{"compound": "amorphous Si3N4 with areal densities of 4.3 × 10¹⁴ NH2/cm² and 4.3 × 10¹⁴ NH/cm²", "system": "C atom (in C2H4O; bonded to H, O and C, and to N of the surface) of reacted MeCHO (inserted into a surface Si-N bond), coverage 0.86 per nm²", "method": "HSE06 ΔSCF on r²SCAN+rVV10 geometries", "remark": "its lab check passed, but had no case like this; one small patch, and a learned potential made the glass; the surface is metastable, as it has a lower form; other products may be lower", "C 1s BE (vs. E_vac of the adsorbate-free surface, one-point calibration to experiment) [eV]": 291.16}
{"compound": "amorphous SiO2 surface with Si-CH3 species at an areal density of 4.1 nm⁻²", "system": "C atom (in C4H8O; bonded to 2 H and 2 C; one of 2 alike) of reacted butanal (turned into C5H11O (with CH3 from the slab, on Si)), coverage 0.69 per nm²", "method": "HSE06 ΔSCF on r²SCAN+rVV10 geometries", "remark": "its lab check passed, but had no case like this; one small patch, and a learned potential made the glass; other products may be lower", "C 1s BE (vs. E_vac of the adsorbate-free surface, one-point calibration to experiment) [eV]": 289.42}
{"compound": "bare Ru(0001)", "system": "C atom (in C9H15Pt; bonded to 3 H and Pt; one of 3 alike) of the adsorbed product of the step Pt(MeCp)Me3 → C9H15Pt* + H* (Pt(MeCp)Me3 dissociates at a C-H bond of the ring's methyl), coverage 0.99 per nm²", "method": "PBEsol ΔSCF on r²SCAN+rVV10 geometries", "remark": "its lab check passed, but had no case like this; the product may have lower forms; a charge-transfer final state, so the main line may lie higher", "carbon 1s electron binding energy below the Fermi level after calibration against a single experimental peak [eV]": 284.46}
{"compound": "(2×2) phase of fcc-site O on Ir(111) at 1/4 ML coverage", "system": "C atom (bonded to 2 H, C and S) of intact adsorbed BuSH, coverage 0.98 per nm²", "method": "RPBE ΔSCF on r²SCAN+rVV10 geometries", "remark": "its lab check passed, but had no case like this", "carbon 1s electron binding energy below the Fermi level after calibration against a single experimental peak [eV]": 284.72}
{"compound": "bare AlN(10-10)", "system": "C atom (in C2H5O; bonded to 2 H, O and C) of reacted EtOH (split into C2H5O (on Al) and H (on N)), coverage 1.08 per nm²", "method": "HSE06 ΔSCF on r²SCAN+rVV10 geometries", "remark": "its lab check passed, but had no case like this; other products may be lower", "C 1s BE (vs. E_vac of the adsorbate-free surface, one-point calibration to experiment) [eV]": 290.88}
{"compound": "Si(100)-2×1 surface saturated with H–Si–Si–OH dimers, all oriented the same way within a row", "system": "C atom (in C6H16HfN2; bonded to 3 H and C; one of 2 alike) of the adsorbed product of the step O-H* + O-Hf(NEtMe)3* → (O)2Hf(NEtMe)2* + HNEtMe (earlier: Hf(NEtMe)4 binds at O-H and loses NEtMe as HNEtMe), coverage 0.85 per nm²", "method": "PBEsol ΔSCF on r²SCAN+rVV10 geometries", "remark": "its lab check passed, but had no case like this; the product may have lower forms", "C 1s BE (vs. E_vac of the adsorbate-free surface, one-point calibration to experiment) [eV]": 289.39}
{"compound": "bare Mo(110)", "system": "C atom (bonded to 2 H and 2 C; one of 2 alike) of intact adsorbed (benzene)(1,3-cyclohexadiene)ruthenium, coverage 0.89 per nm²", "method": "RPBE ΔSCF on r²SCAN+rVV10 geometries", "remark": "its lab check passed, but had no case like this; partly dissociated, with a bond stretched by over 18%; the hole is probably overscreened in this small cell; a charge-transfer final state, so the main line may lie higher", "carbon 1s electron binding energy below the Fermi level after calibration against a single experimental peak [eV]": 285.50}
{"compound": "hydroxylated (-111) surface of monoclinic HfO2 with 2.3 terminal and 2.3 bridging OH groups per nm²", "system": "C atom (bonded to 2 H and 2 C) of intact adsorbed (3-aminopropyl)triethoxysilane, coverage 0.76 per nm²", "method": "r²SCAN ΔSCF on r²SCAN+rVV10 geometries", "remark": "its lab check passed, but had no case like this; partly dissociated, with a bond stretched by over 18%; a bond of the surface opens", "C 1s BE (vs. E_vac of the adsorbate-free surface, one-point calibration to experiment) [eV]": 289.79}
{"compound": "gaseous (ethyldimethylamine)trihydridoaluminium (AlH3(NEtMe2))", "system": "C atom (bonded to 3 H and N; one of 2 alike), isolated molecule", "method": "HSE06 ΔSCF on r²SCAN+rVV10 geometries", "remark": "its lab check passed, but lacked some of these elements", "C 1s XPS binding energy on the vacuum scale with single-line experimental calibration [eV]": 292.00, "C 1s core-level shift with respect to C bound to 4 H atoms in gaseous CH4 [eV]": 1.16}
{"compound": "Al2O3(0001) (α phase, clean surface)", "system": "C atom (in C2H5Al; bonded to 3 H and C) of reacted AlEt3 (split into C2H5Al (on O) and 2 × C2H5 (on Al)), coverage 0.73 per nm²", "method": "r²SCAN ΔSCF on r²SCAN+rVV10 geometries", "remark": "its lab check passed, but had no case like this; other products may be lower", "C 1s BE (vs. E_vac of the adsorbate-free surface, one-point calibration to experiment) [eV]": 288.88}
{"compound": "clean C54 TiSi2(001) surface", "system": "C atom (bonded to 3 H and C) of intact adsorbed EtSH, coverage 0.64 per nm²", "method": "r²SCAN ΔSCF on r²SCAN+rVV10 geometries", "remark": "its lab check passed, but had no case like this; the thin slab distorts; the surface is metastable, as it has a lower form; the hole is probably overscreened in this small cell; a charge-transfer final state, so the main line may lie higher", "carbon 1s electron binding energy below the Fermi level after calibration against a single experimental peak [eV]": 286.33}
{"compound": "gaseous phenol", "system": "C atom (bonded to H and 2 C; the 3rd highest in binding energy of 3 such), isolated molecule", "method": "PBEsol ΔSCF on r²SCAN+rVV10 geometries", "C 1s XPS binding energy on the vacuum scale with single-line experimental calibration [eV]": 290.12, "C 1s core-level shift with respect to C bound to 4 H atoms in gaseous CH4 [eV]": -0.72}
{"compound": "bare NiAl (110) substrate", "system": "C atom (bonded to 3 H and N; C-N 1.48 Å; one of 5 alike) of intact adsorbed Al(NMe2)3, coverage 1.08 per nm²", "method": "r²SCAN ΔSCF on r²SCAN+rVV10 geometries", "remark": "its lab check passed, but had no case like this", "carbon 1s electron binding energy below the Fermi level after calibration against a single experimental peak [eV]": 285.38}
{"compound": "bare RuAl (110) substrate", "system": "C atom (in CO; bonded to O, and to 2 Ru and Al of the surface) of reacted Mo(CO)6 (split into C5MoO5 (on Al and Ru) and CO (on Al and Ru)), coverage 1.00 per nm²", "method": "r²SCAN ΔSCF on r²SCAN+rVV10 geometries", "remark": "its lab check passed, but had no case like this; other products may be lower", "carbon 1s electron binding energy below the Fermi level after calibration against a single experimental peak [eV]": 285.49}
{"compound": "hydroxylated monoclinic ZrO2 (-111) facet with 4.5 μ-OH groups per nm²", "system": "C atom (in C6H6N; bonded to H and 2 C; one of 4 alike) of the adsorbed product of the step OH* + aniline → NHPh* + H2O, coverage 0.75 per nm²", "method": "HSE06 ΔSCF on r²SCAN+rVV10 geometries", "remark": "its lab check passed, but had no case like this; the product may have lower forms", "C 1s BE (vs. E_vac of the adsorbate-free surface, one-point calibration to experiment) [eV]": 288.82}
{"compound": "gaseous tris(methylcyclopentadienyl)yttrium (Y(MeCp)3)", "system": "C atom (bonded to H, 2 C and Y; C-C 1.41 to 1.42 Å, C-Y 2.65 Å; one of 6 alike), isolated molecule", "method": "PBEsol ΔSCF on r²SCAN+rVV10 geometries", "remark": "its lab check passed, but lacked some of these elements", "C 1s XPS binding energy on the vacuum scale with single-line experimental calibration [eV]": 289.52, "C 1s core-level shift with respect to C bound to 4 H atoms in gaseous CH4 [eV]": -1.32}
{"compound": "TaN(100) (cubic, clean, distorted)", "system": "C atom (bonded to 2 C and O, and to Ta of the surface) of intact adsorbed acetylacetone (enol), coverage 0.65 per nm²", "method": "r²SCAN ΔSCF on r²SCAN+rVV10 geometries", "remark": "its lab check passed, but had no case like this; the thin slab distorts; the surface is metastable, as it has a lower form; the slab is probably too thin, so it may be 0.4 eV off; at best metastable, as a reacted form is lower", "carbon 1s electron binding energy below the Fermi level after calibration against a single experimental peak [eV]": 285.78}
{"compound": "bare InP (110) substrate", "system": "C atom (bonded to 2 H, C and S) of intact adsorbed EtSH, coverage 0.68 per nm²", "method": "HSE06 ΔSCF on r²SCAN+rVV10 geometries", "remark": "its lab check passed, but had no case like this", "C 1s BE (vs. E_vac of the adsorbate-free surface, one-point calibration to experiment) [eV]": 290.79}
{"compound": "pristine surface of amorphous InGaZnO4", "system": "C atom (bonded to O and Co; C-O 1.14 Å, C-Co 1.76 Å; one of 5 alike) of intact adsorbed dicobalt hexacarbonyl tert-butylacetylene, coverage 0.86 per nm²", "method": "HSE06 ΔSCF on r²SCAN+rVV10 geometries", "remark": "its lab check passed, but had no case like this; one small patch, and a learned potential made the glass; less sure, as electrons probably drifted into a level that the hole pulls down", "C 1s BE (vs. E_vac of the adsorbate-free surface, one-point calibration to experiment) [eV]": 293.71}
{"compound": "clean NiSi(010) surface (indexed in Pnma with b as the shortest axis)", "system": "C atom (in CH3AlCl; bonded to 3 H and Al) of reacted AlMe2Cl (split into CH3AlCl (on Ni and Si) and CH3 (on Si)), coverage 0.89 per nm²", "method": "PBEsol ΔSCF on r²SCAN+rVV10 geometries", "remark": "its lab check passed, but had no case like this; the thin slab distorts; the surface is metastable, as it has a lower form; other products may be lower", "carbon 1s electron binding energy below the Fermi level after calibration against a single experimental peak [eV]": 283.46}
{"compound": "gaseous bis(1-dimethylamino-2-methyl-2-propoxo)germanium (Ge(dmamp)2)", "system": "C atom (bonded to 3 H and N; the higher in binding energy of 2 such; one of 2 alike), isolated molecule", "method": "r²SCAN ΔSCF on r²SCAN+rVV10 geometries", "C 1s XPS binding energy on the vacuum scale with single-line experimental calibration [eV]": 291.12, "C 1s core-level shift with respect to C bound to 4 H atoms in gaseous CH4 [eV]": 0.28, "ΔBE_initial(C 1s) vs. C bonded to 4 H in CH4(g) [eV]": 1.18, "final-state term of ΔBE(C 1s) vs. gas-phase CH4 (reference C bonded to 4 H) [eV]": -0.90}
{"compound": "bare TiN(100)", "system": "C atom (bonded to 3 H and Si; one of 2 alike) of intact adsorbed SiMe2(NMe2)2, coverage 0.86 per nm²", "method": "r²SCAN ΔSCF on r²SCAN+rVV10 geometries", "remark": "its lab check passed, but had no case like this; the hole is probably overscreened in this small cell", "carbon 1s electron binding energy below the Fermi level after calibration against a single experimental peak [eV]": 285.92}
{"compound": "bare (111)-oriented rhodium surface", "system": "C atom (bonded to 3 H and B, and to Rh of the surface; one of 3 alike) of intact adsorbed BMe3, coverage 1.01 per nm²", "method": "RPBE ΔSCF on r²SCAN+rVV10 geometries", "remark": "its lab check passed, but had no case like this", "carbon 1s electron binding energy below the Fermi level after calibration against a single experimental peak [eV]": 283.62}
{"compound": "bare Ge(100) in the p(2×2) buckled-dimer reconstruction", "system": "C atom (bonded to 2 H, C and S) of intact adsorbed EtSH, coverage 0.78 per nm²", "method": "r²SCAN ΔSCF on r²SCAN+rVV10 geometries", "remark": "its lab check passed, but had no case like this; less sure, as electrons probably drifted into a level that the hole pulls down", "C 1s BE (vs. E_vac of the adsorbate-free surface, one-point calibration to experiment) [eV]": 290.54}
{"compound": "gaseous 1-dimethylamino-2-propanol (Hdmap)", "system": "C atom (bonded to 3 H and N; one of 2 alike), isolated molecule", "method": "r²SCAN ΔSCF on r²SCAN+rVV10 geometries", "C 1s XPS binding energy on the vacuum scale with single-line experimental calibration [eV]": 291.44, "C 1s core-level shift with respect to C bound to 4 H atoms in gaseous CH4 [eV]": 0.60, "ΔBE_initial(C 1s) vs. C bonded to 4 H in CH4(g) [eV]": 1.23, "final-state term of ΔBE(C 1s) vs. gas-phase CH4 (reference C bonded to 4 H) [eV]": -0.63}
{"compound": "hydroxylated anatase TiO2(001) slab with 4.7 terminally bound OH per nm² of surface", "system": "C atom (in C8H25HfN4; bonded to 3 H and N; one of 8 alike) of reacted Hf(NMe2)4 (turned into C8H25HfN4 (with H from the slab, on O and Ti)), coverage 0.78 per nm²", "method": "r²SCAN ΔSCF on r²SCAN+rVV10 geometries", "remark": "its lab check passed, but had no case like this; the real surface's full reconstruction is left out; other products may be lower", "C 1s BE (vs. E_vac of the adsorbate-free surface, one-point calibration to experiment) [eV]": 290.66}